First-principles data

Q: What does rev-vdW-DF2 give for MgS3Sn (R3m, #160) (on the lattice of MnSnS3)?
A: The DOS near EF (about ±0.2 eV) is 0.366 states/eV per atom.

Task: estimate the WC result for F2HfO2Sr (R3m, #160) (remark: doubtful).
Answer: hole eff. mass (directional harmonic avg.) 7.779 m_e

Q: What does PBE+D3(BJ) give for MoS8W3 (Pmm2, #25)?
A: The a is 3.152 Å, the unit-cell edge length b is 12.11 Å, the unit cell dimension c is 5.460 Å, the crystal density is 7.202 g/cc, the average nearest-neighbour interatomic distance is 2.405 Å and the minimum first-shell coordination distance d_min of Mo is 2.402 Å.

Task: estimate the PBEsol result for MnMo (Cmmm, #65) (+1% uniaxial strain along [100], other dimensions held).
Answer: average nearest-neighbour interatomic distance 2.558 Å, minimum first-shell coordination distance d_min of Mn 2.558 Å and first-shell Mn bond distance (max.) 3.101 Å

Q: What does PBEsol give for O8Si3Ti (Cmmm, #65) (-2.4% biaxial strain in the (100) plane, other dimensions held)?
A: The average nearest-neighbour interatomic distance is 1.768 Å, the minimum first-shell coordination distance d_min of Ti is 1.885 Å and the first-shell Ti bond distance (max.) is 1.894 Å.

Task: estimate the LDA result for Ni4SiGeO8 (F-43m) (-1.5% biaxial strain in the (001) plane).
Answer: largest on-site spin moment 1.530 μ_B

Task: estimate the r2SCAN result for InN3SiZn (Cc, #9) (+1.2% biaxial strain in the (001) plane).
Answer: conduction-band effective mass 0.24 m_e

Q: What does RPBE give for BeS3SeZn3 (R3m, #160)?
A: The atomic volume is 20.5 A^3/atom.